Simulation summary

1. LaSi3N5 in P212121: r2SCAN (remark: signs depend on the cell's orientation) r41^el 0.48 pm/V, r52^el 0.47 pm/V, r63^el 0.47 pm/V
2. Nb3O7F in Cm: r2SCAN (remark: signs depend on the cell's orientation) r33^el 1.72 pm/V, r51^el 0.56 pm/V, r13^el 0.63 pm/V, r42^el 0.12 pm/V, r23^el 0.14 pm/V, r11^el 0.01 pm/V
3. CaB3O5(OH) in Pna21: r2SCAN (remark: signs depend on the cell's orientation) r23^el 0.48 pm/V, r42^el 0.49 pm/V, r51^el -0.23 pm/V, r13^el -0.22 pm/V, r33^el -0.40 pm/V
4. Ag2ScGaSe4 in I-4: r2SCAN and r2SCAN+rVV10 (remark: signs depend on the cell's orientation) r41^el -4.10 pm/V, r63^el -4.06 pm/V, r13^el 0.72 pm/V, r51^el 0.73 pm/V
5. Cu3P11 in Cm: r2SCAN (remark: signs depend on the cell's orientation) r62^el 1.28 pm/V, r21^el 1.23 pm/V, r42^el -0.85 pm/V, r11^el -0.62 pm/V, r23^el -0.83 pm/V, r33^el -0.71 pm/V
6. CsLiSO3·2H2O in Cm: r2SCAN (remark: signs depend on the cell's orientation) r11^el 0.85 pm/V, r21^el -0.64 pm/V, r23^el -0.42 pm/V, r62^el -0.65 pm/V, r33^el -0.02 pm/V, r42^el -0.44 pm/V
7. HfZrGe2O8 in I-4m2: r2SCAN (remark: signs depend on the cell's orientation) r51^el 0.01 pm/V, r13^el 0.01 pm/V
8. Ag2GeS3 in Cc: r2SCAN (remark: signs depend on the cell's orientation) r11^el 0.88 pm/V, r62^el -3.74 pm/V, r21^el -3.47 pm/V, r42^el 3.39 pm/V, r23^el 3.48 pm/V, r51^el 1.26 pm/V
9. Ga8As7P in F-43m: r2SCAN (remark: signs depend on the cell's orientation) r41^el 3.05 pm/V
10. benitoite-type BaSi4O9: r2SCAN (remark: signs depend on the cell's orientation) r22^el -0.17 pm/V
11. BaCaMgSbAs in Cmc2_1: r2SCAN and r2SCAN+rVV10 (remark: signs depend on the cell's orientation) r33^el 0.86 pm/V, r51^el 0.88 pm/V, r13^el 0.84 pm/V, r42^el 0.04 pm/V, r23^el 0.04 pm/V
12. Ga4SnS7 in Pc: r2SCAN (remark: signs depend on the cell's orientation) r33^el -1.83 pm/V, r23^el 0.80 pm/V, r31^el -0.20 pm/V, r51^el 0.63 pm/V, r11^el 0.05 pm/V, r13^el 0.63 pm/V